Computed values

compound  system  functional  remark  result
La-doped ZnO (P63mc, 2.78% of Zn sites substituted, 1.2×10²¹ cm⁻³)  periodic array of neutral dopants, at the undoped r2SCAN lattice, no spin-orbit coupling  TASK on r²SCAN geometries  the same calculation in HSE06 missed its lab check  EF relative to the VB edge 3.191 eV; optical band gap widening 1.264 eV; electron optical effective mass 0.463 m_0; unscreened plasma frequency 1.87 eV
first transition state in the aqueous cleavage of the Hf-O bond of Hf(OH)3-OY(OH)2(H2O) (a cluster model of doped or mixed HfO2) by HF with H3O⁺  3 further explicit waters, etchant at 1 mol/L, its parts already together, a path on which the metal first binds the new group; at this point: Hf-F forms  ωB97M-V/SMD//B3LYP-D4  -  Wiberg bond index of the Hf–O bond to the leaving group 0.59; IAO net charge q(Hf) of the central atom 1.82 e; IAO charge on the leaving O -0.81 e; Wiberg index of the developing Hf···F bond 0.07
aqueous-phase deprotonation reaction [Cr(OH)(H2O)5]²⁺ → [Cr(OH)2(H2O)4]⁺ + H⁺  -  ωB97M-V/SMD//B3LYP-D4 with no outer waters and a literature proton hydration energy  this method missed its lab check; the method's mean absolute error on like measurements is 4.1 log units  acid dissociation exponent at 25 °C -0.2; standard Gibbs free energy of reaction at 25 °C -1.4 kJ mol⁻¹
the reaction B2* → 2 B* on Ru/Si-terminated CsCl-type RuSi(110)  -  optB88-vdW//rev-vdW-DF2  the same calculation in rev-vdW-DF2 missed its lab check  activation energy from the adsorbed reactant 0.61 eV